- Ag3PdGaO4 (space group P2/m): DFT-r2SCAN calculated band-gap energy 0.00 eV
- simple hexagonal elemental tin: r2SCAN+rVV10 calculated band-gap energy 0.00 eV; vs observed: Sn (α (gray tin)): band gap = 0.0 eV
- TeSO (space group P21): r2SCAN+rVV10 calculated band-gap energy 1.11 eV
- Ta2N3 (space group Cm), spin-restricted: DFT-r2SCAN calculated band-gap energy 0.00 eV
- C16H8N4Se (space group P21): r2SCAN+D4 calculated band-gap energy 0.46 eV
- Ni2NbSi (space group Cmcm): DFT-r2SCAN calculated band-gap energy 0.00 eV
- Y2FeS5 (space group P-1): HSE06+D3 calculated band-gap energy 0.51 eV
- Be8SiB4 (space group R3m): DFT-HSE06 calculated band-gap energy 0.11 eV
- Fe4CoB3 (space group I4/mcm): DFT-r2SCAN calculated band-gap energy 0.00 eV
- HgSiSF6 (space group P-1): DFT-HSE06 calculated band-gap energy 1.92 eV
- K3MnGa2O6(OH)4 (space group P1): DFT-HSE06 calculated band-gap energy 2.01 eV
- Na4CaCd3Zr2O10 (space group P-1): PBE0 calculated band-gap energy 4.80 eV
- Ba2BiCoO5 (space group I4/mmm): r2SCAN+U calculated band-gap energy 0.14 eV
- V5Rh3 (space group P-4m2): DFT-r2SCAN calculated band-gap energy 0.00 eV
- Cs2IF (space group R-3m): DFT-r2SCAN calculated band-gap energy 4.15 eV
- magnesium germanium diarsenide (MgGeAs2) (space group I-42d): DFT-HSE06 calculated band-gap energy 1.51 eV
- bismuth sesquioxide (Bi2O3) (space group R3): DFT-r2SCAN calculated band-gap energy 3.13 eV; vs observed: Bi2O3 (phase not stated): band gap = 2.8 eV (n-type electrode)
- Cs4WS5 (space group P21): DFT-HSE06 calculated band-gap energy 1.41 eV
- LaGeNbSe5 (space group P4/nmm): r2SCAN+rVV10 calculated band-gap energy 0.00 eV
- NaCrTe2 (space group P63mc): DFT-HSE06 calculated band-gap energy 0.52 eV
- Rb3ZnSbSe (space group R3m): DFT-HSE06 calculated band-gap energy 1.39 eV
- In4As2Se3 (space group P-6m2): r2SCAN+rVV10 calculated band-gap energy 0.00 eV
- Ru3Si (space group Pmma): DFT-r2SCAN calculated band-gap energy 0.00 eV
- ThVN3 (space group R3c): DFT-HSE06 calculated band-gap energy 2.01 eV